Computed values

crystal & symmetry & functional & remark & result & experimental value \\
\hline
tetragonal ruthenia (RuO2) & P42/mnm, tetragonal & BEEF-vdW & the same as without the splitting, since it is a metal in BEEF-vdW & maximum Gamma-point phonon wavenumber with the LO-TO correction 660 cm^-1 & - \\
rock-salt SnTe & Fm-3m & BLYP & - & maximum Gamma-point phonon wavenumber with the LO-TO correction 97.7 cm^-1; LO phonon frequency at Γ 97.7 cm^-1 & zone-centre LO phonon = 17.2 meV (rock salt, 4 K) \\
tetragonal tungsten tetrachloride oxide (WOCl4) & I4, tetragonal & revPBE+D3 & D3 may have made this false & maximum Gamma-point phonon wavenumber with the LO-TO correction 892 cm^-1 & - \\
anatase titanium(IV) oxide & I41/amd, tetragonal & r2SCAN0 & - & maximum Gamma-point phonon wavenumber with the LO-TO correction 912 cm^-1 & - \\
B1 lithium bromide & - & r2SCAN+rVV10 & - & maximum Gamma-point phonon wavenumber with the LO-TO correction 344 cm^-1; LO phonon frequency at Γ 344 cm^-1 & zone-centre LO phonon = 324 cm⁻¹ \\
cubic caesium silver bismuth bromide & - & DFT (PBE) & - & maximum Gamma-point phonon wavenumber with the LO-TO correction 161 cm^-1 & - \\
T′-phase neodymium copper oxide & - & r2SCAN, harmonic & with Born charges and ε∞ in PBEsol+U & maximum Gamma-point phonon wavenumber with the LO-TO correction 564 cm^-1 & - \\
CuFeS2 & I-42d & rVV10 & the same as without the splitting, since it is a metal in rVV10 & maximum Gamma-point phonon wavenumber with the LO-TO correction 357 cm^-1 & - \\
t-sodium tetrathioantimonate & - & revPBE & - & maximum Gamma-point phonon wavenumber with the LO-TO correction 378 cm^-1 & - \\
rock-salt burnt lime & - & HSEsol & - & maximum Gamma-point phonon wavenumber with the LO-TO correction 580 cm^-1; LO phonon frequency at Γ 580 cm^-1 & zone-centre LO phonon = 557 cm⁻¹ (NaCl type) \\
cubic zirconium(IV) oxide & Fm-3m, cubic & r2SCAN+rVV10 & - & maximum Gamma-point phonon wavenumber with the LO-TO correction 671 cm^-1; LO phonon frequency at Γ 671 cm^-1 & zone-centre LO phonon = 680 cm⁻¹ (fluorite) \\
zircon-type thulium(III) phosphate & - & DFT-LDA & - & maximum Gamma-point phonon wavenumber with the LO-TO correction 1197 cm^-1 & - \\
zircon-type scandium(III) phosphate & I41/amd, tetragonal & r2SCAN+D4 & - & maximum Gamma-point phonon wavenumber with the LO-TO correction 1210 cm^-1 & - \\
tetragonal bismuth(III) oxybromide & - & r2SCAN+rVV10 & - & maximum Gamma-point phonon wavenumber with the LO-TO correction 526 cm^-1 & - \\
tetragonal strontium tungsten oxide & - & r2SCAN+rVV10 & - & maximum Gamma-point phonon wavenumber with the LO-TO correction 935 cm^-1 & - \\
tetragonal bismuth(III) oxyiodide & - & r2SCAN+rVV10 & - & maximum Gamma-point phonon wavenumber with the LO-TO correction 497 cm^-1 & - \\
fluorite-type strontium dichloride & Fm-3m, cubic & revPBE & - & maximum Gamma-point phonon wavenumber with the LO-TO correction 209 cm^-1; LO phonon frequency at Γ 209 cm^-1 & zone-centre LO phonon = 243 cm⁻¹ (fluorite) \\
orthorhombic yttrium barium cuprate & - & PBE+D3 & the same as without the splitting, since it is a metal in PBE+D3 & maximum Gamma-point phonon wavenumber with the LO-TO correction 576 cm^-1 & - \\
inverse spinel NiFe2O4 & Imma & r2SCAN+U & with HSE06's ε∞ & maximum Gamma-point phonon wavenumber with the LO-TO correction 707 cm^-1 & - \\
rock-salt YbS & Fm-3m & vdW-DF2 & the same as without the splitting, since it is a metal in vdW-DF2 & maximum Gamma-point phonon wavenumber with the LO-TO correction 185 cm^-1 & zone-centre LO phonon = 272 cm⁻¹ (300 K) \\
YVO4 & I41/amd & revPBE+D3 & - & maximum Gamma-point phonon wavenumber with the LO-TO correction 940 cm^-1 & - \\
V2GeC MAX phase & - & HSEsol & the same as without the splitting, since it is a metal in HSEsol & maximum Gamma-point phonon wavenumber with the LO-TO correction 691 cm^-1 & - \\
scheelite-type barium tungsten oxide & - & DFT (PBE) & - & maximum Gamma-point phonon wavenumber with the LO-TO correction 904 cm^-1 & - \\
trigonal calcium dihydroxide (Ca(OH)2) & P-3m1, trigonal & PBE0 & - & maximum Gamma-point phonon wavenumber with the LO-TO correction 3883 cm^-1 & - \\